DFT results

indium gallium oxide (amorphous, 1 In per 5 Ga), Ga atom (bonded to 5 O; 3.90 Å from the defect) at an O vacancy holding two H (charge 0; as two H on metals; the missing O was bonded to 3 Ga; nearest metals Ga at 1.9 Å, Ga at 2.0 Å, Ga at 2.1 Å, Ga at 3.7 Å and Ga at 3.9 Å) by HSE06 on r²SCAN geometries (remark: such values missed their lab check; a learned potential made the glass) → NQCC C_Q for Ga-71 -26.6 MHz
amorphous Ga2O3, Ga atom (bonded to 4 O; 3.86 Å from the defect) at an O vacancy (charge 0; the missing O was bonded to 3 Ga; nearest metals Ga at 1.4 Å, Ga at 1.5 Å, Ga at 2.3 Å, Ga at 3.3 Å and Ga at 3.3 Å) by HSE06 on r²SCAN geometries (remark: such values missed their lab check; a learned potential made the glass) → NQCC C_Q for Ga-71 -20.7 MHz
gallium zinc oxide (amorphous, 2 Ga per 1 Zn), Ga atom (bonded to 4 O at 1.82 to 1.88 Å) (the 2nd highest in coupling of 4 such), non-defective cell, melt-quench realization 3 by r²SCAN with semicore states (remark: such values missed their lab check; a learned potential made the glass; the sign means little, as η is near 1) → NQCC C_Q for Ga-71 -14.6 MHz
amorphous mixed oxide of indium, gallium and zinc in the atomic proportions 1:4:1, Ga atom (bonded to 4 O; 3.81 Å from the defect) at an O vacancy with one H 3.1 Å away (charge -1; as H on metal; the missing O was bonded to 3 Ga; the metals nearest to the vacant site are Ga at 1.6 Å, Ga at 2.3 Å, Ga at 2.6 Å, Ga at 3.0 Å and Zn at 3.2 Å) by HSE06 on r²SCAN geometries (remark: such values missed their lab check; a learned potential made the glass; it may ionize in a larger cell; metals trap two of the electrons, and in HSE06 such forms are almost never as stable as charge +1; includes a lasting rearrangement of the glass) → NQCC C_Q for Ga-71 37.1 MHz
gallium zinc oxide (amorphous, 5 Ga per 1 Zn), Ga atom (bonded to 4 O at 1.81 to 1.86 Å) (the lower in coupling of 2 such), non-defective cell, melt-quench realization 6 by r²SCAN with semicore states (remark: such values missed their lab check; a learned potential made the glass) → NQCC C_Q for Ga-71 -15.3 MHz
gallium zinc oxide (amorphous, 1 Ga per 2 Zn), Ga atom (bonded to 4 O; 3.29 Å from the defect) at interstitial H (charge +1; as a hydroxyl; nearest metals Zn at 2.5 Å, Ga at 2.5 Å, Zn at 2.6 Å, Zn at 2.9 Å and Zn at 3.1 Å) by LAK on r²SCAN geometries (remark: such values missed their lab check; a learned potential made the glass; the sign means little, as η is near 1) → NQCC C_Q for Ga-71 5.5 MHz
indium gallium oxide (amorphous, 1 In per 2 Ga), Ga atom (bonded to 4 O; 3.78 Å from the defect) at interstitial H (charge +1; as a hydroxyl; nearest metals Ga at 2.2 Å, Ga at 2.4 Å, Ga at 2.5 Å, In at 2.9 Å and Ga at 3.3 Å) by HSE06 on r²SCAN geometries (remark: such values missed their lab check; a learned potential made the glass) → NQCC C_Q for Ga-71 -16.7 MHz
amorphous mixed oxide of indium, gallium and zinc in the atomic proportions 1:3:2, Ga atom (bonded to 4 O; 3.47 Å from the defect) at interstitial H (charge +1; as a hydroxyl; nearest metals Ga at 2.4 Å, Zn at 2.6 Å, In at 3.0 Å, Ga at 3.1 Å and Zn at 3.3 Å) by LAK on r²SCAN geometries (remark: such values missed their lab check; a learned potential made the glass; the sign means little, as η is near 1) → NQCC C_Q for Ga-71 12.2 MHz
gallium zinc oxide (amorphous, 1 Ga per 1 Zn), Ga atom (bonded to 4 O; 3.39 Å from the defect) at an O vacancy (charge 0; the missing O was bonded to 2 Ga and 1 Zn; nearest metals Ga at 1.4 Å, Zn at 1.9 Å, Ga at 2.0 Å, Ga at 3.3 Å and Ga at 3.4 Å) by DFT-r2SCAN (remark: such values missed their lab check; a learned potential made the glass) → NQCC C_Q for Ga-71 -12.0 MHz, asymmetry ηQ of the quadrupole coupling tensor 0.88
amorphous In-Ga-Zn oxide (In:Ga:Zn = 2:3:1), Ga atom (bonded to 4 O; 3.07 Å from the defect) at an O vacancy with one H 2.0 Å away (charge -1; as H on metal; the missing O was bonded to 1 In and 2 Ga; the metals nearest to the vacant site are In at 1.5 Å, Ga at 2.0 Å, Ga at 2.6 Å, Zn at 3.3 Å and Ga at 3.4 Å) by DFT-r2SCAN (remark: such values missed their lab check; a learned potential made the glass; it may ionize in a larger cell; metals trap two of the electrons, and in HSE06 such forms are almost never as stable as charge +1) → NQCC C_Q for Ga-71 -20.5 MHz, asymmetry ηQ of the quadrupole coupling tensor 0.89